Computed values

[MACE-MPA-0 (machine-learned potential)] Ru2Ni [Fm-3m] (remark: doubtful: the cell is unstable against strain in DFT): C11 = 202.1 GPa, C12 = 173.8 GPa, C44 = -48.67 GPa
[SevenNet-0 (machine-learned potential)] antimony (Sb) [Fm-3m]: C11 = 46.73 GPa, C12 = 54.90 GPa, C44 = 5.05 GPa
[PET-OMAD-S (machine-learned potential)] PbSi7C4Ge4 [P3m1]: C11 = 115.7 GPa, C12 = 43.84 GPa, C13 = 83.92 GPa, C33 = 176.6 GPa, C44 = -24.82 GPa
[PET-OMat-S (machine-learned potential)] Sn3Ge2C [P3m1]: C11 = 69.76 GPa, C12 = 39.98 GPa, C13 = 17.42 GPa, C33 = 68.81 GPa, C44 = -2.76 GPa
[DFT (PBE)] Fe4P [Pm-3m] (remark: doubtful): C11 = 231.4 GPa, C12 = 25.03 GPa, C44 = -38.78 GPa
[DFT (PBEsol)] zincblende mercuric oxide (remark: doubtful: the cell is unstable against strain in DFT): C11 = 95.41 GPa, C12 = 95.69 GPa, C44 = -8.49 GPa
[PET-OMat-S (machine-learned potential)] Ga4AlN2Sb3 [R3m]: C11 = 51.04 GPa, C12 = 51.61 GPa, C13 = 37.90 GPa, C33 = 122.4 GPa, C44 = 22.53 GPa
[DFT (r2SCAN)] B2 ZrPd [Pm-3m] (remark: doubtful: the cell is unstable against strain in DFT): C11 = 138.9 GPa, C12 = 153.5 GPa, C44 = 30.40 GPa